## bare, unpassivated (0001) surface of the α polymorph of Al2O3, C atom (bonded to 3 H and B, and to Al of the surface) of intact adsorbed BMe3, at a coverage of 0.73/nm²
PBEsol ΔSCF on r2SCAN+rVV10 geometries results
remark: its lab check passed, but had no case like this
core-level C 1s binding energy (from the vacuum level of the adsorbate-free surface, calibrated to one measured line): 289.78 eV

## Ru(0001), with a full layer of H in fcc hollows, C atom (bonded to 3 H and C; one of 6 alike) of intact adsorbed SiH2(NHtBu)2, coverage 0.63 per nm²
r2SCAN ΔSCF on r2SCAN+rVV10 geometries results
remark: not checked against measurements; at best metastable, as a reacted form is lower
initial-state part of the C 1s shift (relative to C bonded to 3 H and C in gaseous SiH2(NHtBu)2, after adding the adsorbate-free surface's work function): 0.89 eV

## amorphous 4:1:1 indium-gallium-zinc oxide, In atom (bonded to 6 O; 3.59 Å from the defect) at interstitial H (charge -1; as H on metal; nearest metals In at 1.8 Å, In at 2.1 Å, Zn at 3.0 Å, In at 3.1 Å and In at 3.4 Å)
LAK on r2SCAN geometries results
remark: such values missed their lab check, which had only other elements; a learned potential made the glass; usually not the lowest form at this charge
quadrupole coupling C_Q of ¹¹⁵In: -198 MHz

## reaction Ru(Me-amd)2(CO)2* → Ru(CH3NC(CH3)NCH2)(Me-amd)(CO)2* + H* on Al-terminated RuAl(100) precovered with 2.5 CH3 per nm², 1.61 nm² cell, Me-amd: N,N'-dimethylacetamidinate
harmonic transition-state theory on RPBE//rev-vdW-DF2 results
remark: the barrier may be far too high, as the path may not begin at the reactant's lowest pose; any barrier to entering the layer is left out; may be too fast, as any rise to the separated fragments isn't counted
log10 of the reaction probability per collision from the gas (300 °C, if the layer doesn't block it): -22.1

## polar orthorhombic (Pca21) HfO2 with Sc on 12.5% of the cation sites and compensating vacancies on 3.12% of the O sites, (111) film at -2% biaxial strain, one quasi-random Hf28Sc4O62 cell, uniform polarization reversal with the polar and spacer layers swapping roles
DFT (LDA) results
remark: not checked against measurements
switching barrier: 69.0 meV per formula unit
energy of the reversed state relative to the start, with the dopants left in place: 45.6 meV per formula unit
spontaneous polarization (half the charge switched along c): 52.8 μC/cm²

## gaseous Zn(SMe), name: (methanethiolato)zinc
binary-encounter-Bethe (BEB) theory on G0W0 levels//ωB97X-D3(BJ) results
remark: not checked against measurements
total electron-impact ionization cross section at 8 eV: 0.0217 Å²
total electron-impact ionization cross section at 10 eV: 0.593 Å²
total electron-impact ionization cross section at 12 eV: 1.54 Å²
total electron-impact ionization cross section at 15 eV: 3.02 Å²
total electron-impact ionization cross section at 20 eV: 5.43 Å²
total electron-impact ionization cross section at 30 eV: 8.59 Å²

## monoclinic HfO2 in P21/c, Nb on Hf's site next to interstitial F, charge +1, spin 1/2, about C1 symmetry, nucleus: F with 2 O at 2.09 to 2.34 Å and 3 Hf at 2.23 to 2.42 Å, part of the defect, 2.09 Å from the atom with the most spin
r2SCAN on HSE06 geometries results
net spin on the atom (in its Voronoi cell): 0.096 electrons

## [Te(C3H3O4)(OH)3] species in an aqueous medium, seesaw, singlet, ligand bound by 1 carboxyl O, protonated at carboxyl O; ligand, in any protonation state: malonate
ωB97M-V/SMD//B3LYP-D4 with no outer waters results
HOMO energy: -10.451 eV
LUMO energy (may be a diffuse state): 0.287 eV
continuum solvation energy: -120.0 kJ/mol
dipole moment: 9.16 D

## Al3Sc in Pm-3m, free-standing 0.47 nm thick (111) film, 2 atomic layers, 300 K, current along [10-1]
RPBE on rescaled r2SCAN geometries results
remark: not checked against measurements
ratio to the bulk's conductivity (at the same constant relaxation time): 0.662

## 4H-silicon carbide in P63mc, #186, Al_{Si}-Be_{Si}, 4H polytype, charge 0, spin 1/2, on the hexagonal site of Si and the quasi-cubic site of Si, about Cs symmetry, nucleus: C with 1 Be at 1.74 Å, 2 Si at 1.85 Å and 1 Al at 2.08 Å, 3.05 Å from the atom with the most spin
DD-PBE0 on HSE06 geometries results
remark: the ground state is unsure; may be spin-contaminated
net spin on the atom (in its Voronoi cell): -0.052 electrons

## Fe-for-Pt substitution in a freestanding 1T-phase PtS2 monolayer
DFT-HSE06 results
remark: a charge is only barely stable
most stable charge with Fermi level in mid gap: 0.00 e
highest stable charge: 1 e
lowest stable charge: -1 e

## hfac loss from BOC(CF3)(CHC(CF3)(O))* to give B* and hfac* on Rh(100), hfac: hexafluoroacetylacetonate
rev-vdW-DF2 results
remark: this method missed its lab check
activation barrier from the adsorbed reactant: 1.04 eV

## wurtzite gallium nitride in P63mc, #186, P_{N}-Ga_{i}, lowest-energy structure taken separately for each charge
DFT-r2SCAN results
remark: not checked against measurements
transition level above valence band (+3/+1): 1.41 eV
pressure coefficient of the transition level's height above the valence band (+3/+1): 11 meV/GPa
pressure coefficient of the transition level's depth below the conduction band (+3/+1): 25 meV/GPa

## Ir(C2H4)2Cp adsorbed on Ir(111) precovered with 3.7 NH per nm², 1.61 nm² surface supercell
rev-vdW-DF2 results
remark: this method missed its lab check on clean surfaces; the layer has a lower arrangement that the search missed; the search may have missed a lower arrangement of the layer; it binds differently on the clean surface
change in adsorption energy from the clean surface (positive if weaker): 0.13 eV

## Si vacancy with added H near the interface of HfO2 on Si(001), 3.1 Å deep in Si, interface 1, top HfO2/Si(001) interface
TASK results
remark: one site in one model; a metastable level in HSE06; the same calculation in HSE06 missed its lab check
transition level above valence band of Si (0/-1): 0.62 eV

## MgO in Fm-3m, N on O's site next to Na on Mg's site, charge 0, spin 1, about C2v symmetry, nucleus: N with 5 Mg at 2.19 to 2.22 Å and 1 Na at 2.24 Å, part of the defect and with the most spin
PBEsol on HSE06 geometries results
isotropic ¹⁴N hyperfine coupling a: 10.0 MHz
axial ¹⁴N hyperfine coupling b (A∥ = a + 2b): -16.3 MHz
quadrupole coupling eQVzz/h of ¹⁴N: -6.06 MHz
net spin on the atom (in its Voronoi cell): 1.362 electrons

## ordered Hf0.5Zr0.5O2 in Pc, #7, La_{Hf}-W_{Hf}, polar orthorhombic phase, Hf and Zr in alternate (001) planes, charge -2, spin 3/2, about C1 symmetry, nucleus: W with 6 O at 2.07 to 2.19 Å, part of the defect and with the most spin
DD-PBE0 on HSE06 geometries results
net spin on the atom (in its Voronoi cell): 2.166 electrons

## melt-quenched amorphous InGaZnO4 (quench rate 3 K/ps), metal with the most spin at an O vacancy holding one H (charge 0; with one electron trapped on metals)
LAK on r2SCAN geometries results
remark: not checked against measurements; a learned potential made the glass; the isotropic part lacks core polarization; such forms are almost never the stable ones; most sites may ionize in a larger cell; some sites aren't minima in HSE06
isotropic ¹¹⁵In hyperfine coupling (mean over 6 sites where that is In): 3068 MHz
isotropic ¹¹⁵In hyperfine coupling (lowest of 6 sites where that is In): 1059 MHz
isotropic ¹¹⁵In hyperfine coupling (highest of 6 sites where that is In): 7766 MHz
scatter (1σ) of the isotropic ¹¹⁵In hyperfine coupling (over 6 sites where that is In): 2445 MHz

## the aqueous cleavage of the Si-C bond of Si(OSiH3)(OH)2-CH3 (a cluster model of a low-k organosilicate) by two HF, 3 further explicit waters, etchant at 1 mol/L, its parts already together, associative path
LC-ωPBE-D3(BJ)/SMD//B3LYP-D4 results
remark: this method missed its lab check; the change with temperature is unreliable
log10 of the Eyring rate per bond in s⁻¹ (80 °C, 1 mol/L of preassociated etchant): -14.5

## Ge DB with Ge_2O backbonding near the SiO2/Ge(001) interface, 0.6 angstroms inside the germanium from interface 1
HISS results
remark: one site in one model; the same calculation in HSE06 failed its lab check on Si and SiC
effective correlation energy U (charge 0): 0.04 eV

## a-La2O3/a-SiO2 interface with a nearby oxygen vacancy, within non-crystalline SiO2, 6.0 Å from interface no. 1
DFT-HSE06 results
remark: one site in one model; one charge is only metastable; this method missed its lab check
transition level above valence band of amorphous La2O3 (+1/0): -0.07 eV
transition level above valence band of amorphous La2O3 (0/-1): 6.29 eV
transition level above valence band of amorphous La2O3 (0/-2): 5.30 eV

## molybdenum monocarbide (MoC) in P-6m2, #187, Na_{i}
RPBE on r2SCAN geometries results
remark: not checked against measurements
solution energy (against bulk Na): 10.69 eV

## SiH4* → SiH3* + H* on Br-precovered, Si-terminated TaSi2(10-12) (7.9 Br/nm²), 1.53 nm² surface supercell
optB88-vdW//rev-vdW-DF2 results
remark: not checked against measurements; the surface itself rearranges; it may split as it lands; an adsorbed state may be short-lived; the layer has a lower arrangement that the search missed; may include a further rebuilding of the surface
reaction energy (each species adsorbed separately): 0.69 eV

## gold (Au) in Fm-3m, #225, vacancy-assisted Mo migration, substituting for Au, as a complex with a vacant Au site
optB86b-vdW on r2SCAN geometries results
magnetic moment of Mo (in the lowest state): 1.35 μB

## F migration toward the Si/Ti-terminated (210) face of TiSi from just beneath it, axes b < c < a, the most weakly bound atom of an adsorbed layer of 5.1 F atoms/nm² (5 per cell), with the others left on the surface, from its most stable site 2.15 to 4.3 Å deep to that up to 2.15 Å deep
r2SCAN+rVV10 on rescaled rev-vdW-DF2 geometries results
remark: not checked against measurements
overall barrier (without zero-point energy): 0.98 eV

## indium zinc oxide (amorphous, 1 In per 3 Zn), 13 non-hydroxyl O atoms (those within 4 Å of the defect) at interstitial H (charge +1; as a hydroxyl; nearest metals Zn at 2.2 Å, Zn at 2.3 Å, Zn at 2.5 Å, Zn at 2.7 Å and Zn at 2.7 Å)
DFT-r2SCAN results
remark: not checked against measurements; a learned potential made the glass; without the cell's charged background, about 0.2 eV higher per unit of positive charge
mean initial-state O 1s binding-energy shift (relative to the same atoms without the defect): 0.06 eV

## In_i in amorphous Ni55W45, starting positions at the largest voids, after relaxation, mean over sites
DFT-r2SCAN results
remark: a learned potential made the glass
Bader charge of In (at the easiest hop's saddle): 0.26 e
Bader volume of In (at the easiest hop's saddle): 15.6 Å³
magnetic moment of In (at the easiest hop's saddle): 0 μB
distance from In to its nearest atom (at the easiest hop's saddle): 2.44 Å

## Si-Ge bond oxidation by H2O2 + F⁻ (aqueous, SiGe cluster model SiH3-GeH3), 3 additional explicit water molecules, 1 M preassociated etchant, stepwise oxidation
ωB97M-V/SMD//B3LYP-D4 results
remark: this method missed its lab check; the change with temperature is unreliable; ωB97M-V's barriers for Ge and SiGe are far above those from measured etch rates
Gibbs energy barrier at 80 °C (largest rise from the reactants or any minimum reached first): 111.9 kJ/mol
log10 of the Eyring rate per bond in s⁻¹ (80 °C, 1 mol/L of preassociated etchant): -3.7

## Sn ad-cluster of 3 atoms on a freestanding MoS2 sheet one layer thick, lacking one in 16 of its top S atoms, most stable configuration found, no reaction with the surface
DFT-PBEsol results
remark: the same calculation in r2SCAN+rVV10 missed its lab check; the program warned about an electronic state; the flat form isn't level
binding energy per atom against free atoms (positive if bound): 3.17 eV

## amorphous In-Zn oxide (In:Zn = 1:5), Zn atom (bonded to 4 O; to 5 O without the defect; 3.77 Å from the defect) at interstitial H (charge -1; as a hydroxyl; nearest metals Zn at 2.2 Å, Zn at 2.3 Å, Zn at 2.4 Å, Zn at 2.4 Å and Zn at 2.5 Å)
LAK on r2SCAN geometries results
remark: such values missed their lab check; a learned potential made the glass; metals trap two of the electrons, and in HSE06 such forms are almost never as stable as charge +1; includes a lasting rearrangement of the glass
quadrupole coupling C_Q of ⁶⁷Zn: -13.6 MHz

## amorphous 1:3:2 indium-gallium-zinc oxide, O atom (bonded to 1 In, 1 Ga and 2 Zn; 2.91 Å from the defect) at an O vacancy (charge +2; the missing O was bonded to 1 In, 2 Ga and 1 Zn; nearest metals In at 2.1 Å, Zn at 2.3 Å, Ga at 2.4 Å, Ga at 2.4 Å and In at 2.8 Å)
DFT-r2SCAN results
remark: such values missed their lab check; a learned potential made the glass
quadrupole coupling C_Q of ¹⁷O: 2.37 MHz
field-gradient asymmetry η: 0.61

## gaseous Ge(NCO)4, name: tetrakis(isocyanato)germane
binary-encounter-Bethe (BEB) theory on Hartree-Fock orbitals with an ωB97M-V threshold results
remark: this method missed its lab check
peak total electron-impact ionization cross section: 17.3 Å²